## AgTcO(PO4) in Pna21, #33
DFT (r2SCAN) results
density ρ: 5.25 g cm⁻³
E_coh per atom: 4.98 eV atom⁻¹

## ScVO3 in Cc, #9
r2SCAN+U+rVV10 results
density ρ: 4.43 g cm⁻³
formation energy with respect to competing phases: 28 meV/atom

## InGaS3 in R3m, #160
DFT (r2SCAN) results
density ρ: 4.11 g cm⁻³
formation energy with respect to competing phases: 26 meV/atom
E_coh per atom: 3.59 eV atom⁻¹

## IrBe in P213
DFT (PBE) results
density ρ: 14.58 g cm⁻³
formation energy with respect to competing phases: 157 meV/atom
E_coh per atom: 5.93 eV atom⁻¹
density of states at the Fermi level: 0.54 per eV per atom

## Na3Cu8Se8 in P-3m1, #164
r2SCAN+rVV10 results
density ρ: 5.37 g cm⁻³
formation energy with respect to competing phases: 12 meV/atom
E_coh per atom: 3.52 eV atom⁻¹
density of states at the Fermi level: 0.75 per eV per atom

## cubic double perovskite Sr2ScTaO6
DFT (PBE) results
density ρ: 6.09 g cm⁻³
E_coh per atom: 6.60 eV atom⁻¹

## NaGeIO6 in P312
DFT (r2SCAN) results
density ρ: 4.72 g cm⁻³
E_coh per atom: 3.71 eV atom⁻¹

## KVMoO6 in Pnma
DFT (r2SCAN) results
density ρ: 3.65 g cm⁻³
formation energy with respect to competing phases: 12 meV/atom
E_coh per atom: 5.47 eV atom⁻¹